First-principles data

DFT (LDA) predicts that Hf0.5Zr0.5O2 in the polar orthorhombic Pca2_1 phase ((001) film, +2% biaxial strain, Hf16Zr16O64 SQS cell, homogeneous polarization switching via Pbcm with O crossing the cation planes) (remark: the same calculation in r2SCAN+rVV10 missed its lab check; real films switch at far lower fields) has an intrinsic coercive field from the path's steepest slope (forward) of 15.1 MV/cm and an intrinsic coercive field from the path's steepest slope (backward) of 15.2 MV/cm.
B3LYP-D4/C-PCM with no outer waters gives aqueous [Nb(O2)3(H2O)]⁻ (roughly capped octahedral, singlet, ligand bound by 6 O; ligand, in any protonation state: peroxide) a highest harmonic wavenumber of 3795 cm-1.
DFT-PBEsol gives a single Pd adatom on a pseudomorphic monolayer Pd film on Mo(110) (remark: not checked against measurements; the added element's arrangement is assumed) a hopping diffusion barrier in the easiest direction of 0.364 eV.
harmonic transition-state theory on rev-vdW-DF2 predicts that the decomposition of surface-bound Al(C2H5)I to surface-bound AlI and C2H5 on aluminum-terminated Al3Ti(110) (remark: this method missed its lab check on barriers) has a log10 of the forward rate constant in s⁻¹ (200 °C) of 7.8, a log10 of the forward rate constant in s⁻¹ (300 °C) of 8.5, a log10 of the forward rate constant in s⁻¹ (400 °C) of 9.1 and a log10 of the backward rate constant in s⁻¹ (300 °C, per site at unit coverages) of 12.5.
PBE0-D3(BJ) gives the gas-phase reaction SeClI → SeCl + I (remark: spin-orbit coupling is treated only roughly) a bond dissociation enthalpy at 298 K of 161.7 kJ/mol and a reaction entropy at 298 K and 1 bar of 107 J/(mol K).
transition-state theory on r2SCAN-D4//PBE0-D3(BJ) predicts that the gas-phase reaction V(NtBu)(OiPr)3 → V(NtBu)(OH)(OiPr)2 + propene (remark: not checked against measurements) has a log10 of the high-pressure rate constant in s⁻¹ (200 °C) of -11.6, a log10 of the high-pressure rate constant in s⁻¹ (300 °C) of -7.1 and a log10 of the high-pressure rate constant in s⁻¹ (400 °C) of -3.9.
PBE0-D3(BJ)//ωB97X-D3(BJ) gives the gas-phase dissociative electron attachment e⁻ + SnCl3(NHtBu) → SnCl3 + NHtBu⁻ (remark: not checked against measurements) a thermochemical threshold energy at 0 K of 2.12 eV.
DFT (r2SCAN) gives V_Si near the SiO2/Si0.75Ge0.25(001) interface (Si0.75Ge0.25 pseudomorphic to Si) (in the Si0.75Ge0.25, 3.3 Å away from interface 2, site bonded to 1 germanium and 3 silicon atoms) (remark: one site in one model; a metastable level in HSE06; the defect moves or rebonds away from this site; a nearby site is lower; a lower state of another sort isn't counted; not converged with the cell's size; the same calculation in HSE06 missed its lab check) a transition level above valence band of Si0.75Ge0.25 (+2/+1) of 0.00 eV.